Computed values

* (010)-oriented orthorhombic iridium monoboride surface (#62), 3.8 Å thick film: HSE theoretical energy band gap 0.00 eV
* Cu2SO5 (C2/m): vdW-DF-C09 theoretical energy band gap 0.00 eV
* In2 Rh1, film, in (10-10) orientation,, roughly 13 Å in thickness, outermost In sites occupied by Al: v2-sregTM theoretical energy band gap 0.00 eV
* orthorhombic palladium tetrafluoride (#43): HISS theoretical energy band gap 3.92 eV
* (101)-oriented tetragonal Al1 Mg4 Sn1 surface (#123), 11.6 Å thick film: MS-B86bl theoretical energy band gap 0.00 eV
* monoclinic Ag1 Cd1 Cu1 S2 Si1 Te2 (#5): HSE theoretical energy band gap 1.07 eV
* (110)-oriented tetragonal Fe1 Mn4 Ni5 surface (#123), 7.7 Å thick film: HSE theoretical energy band gap 0.00 eV
* (100)-oriented tetragonal Ge1 Ni3 surface (#139), 7.2 Å thick film: HSE theoretical energy band gap 0.00 eV
* alpha-vanadium pentoxide (#59): HISS theoretical energy band gap 4.18 eV [lab value: band gap 2.2 eV]
* (001)-oriented monoclinic O2 Rb1 Sb1 surface (#15), 9.3 Å thick film: HSE theoretical energy band gap 3.33 eV
* (100)-oriented tetragonal Pb2 Pt1 surface (#140), 7.0 Å thick film: HISS+SOC theoretical energy band gap 0.00 eV
* orthorhombic Li1 Pd3 Sr3 (#63): r²SCAN+SOC theoretical energy band gap 0.00 eV
* (010)-oriented monoclinic Ga2 Ge1 Mg1 O6 surface (#15), 10.4 Å thick film: HSEsol theoretical energy band gap 3.63 eV
* monoclinic Ga2 In2 Se3 Te1 (#6), free-standing 2D crystal, layer count 2: vdW-DF theoretical energy band gap 0.64 eV
* hexagonal Mn1 Mo1 P2 (#194): HSE12 theoretical energy band gap 0.00 eV
* (101)-oriented tetragonal Ni1 Pd5 surface (#123), 7.9 Å thick film: HSE theoretical energy band gap 0.00 eV
* tetragonal Hf1 Pt2 Sc1 Sr1 (#119): rev-vdW-DF2 theoretical energy band gap 0.00 eV
* tetragonal H1 I2 Rb1 (#140): HSE theoretical energy band gap 4.71 eV
* CoPtNi3 (I4mm), (110) surface, 7.3 Å film: HSE theoretical energy band gap 0.00 eV
* (010)-oriented monoclinic Cd3 K2 P4 Sn1 surface (#8), 8.6 Å thick film: r²SCAN theoretical energy band gap 0.78 eV
* orthorhombic Be1 Mg5 Ni1 O8 (#71): AK13 theoretical energy band gap 2.12 eV
* (100)-oriented tetragonal Ag4 Pt5 surface (#139), 8.5 Å thick film: GGA-PBEsol theoretical energy band gap 0.00 eV
* monoclinic Nb3 O10 V1 (#6): MS1 theoretical energy band gap 2.26 eV
* orthorhombic Al2 B1 In1 P4 (#38): r²SCAN0 theoretical energy band gap 2.10 eV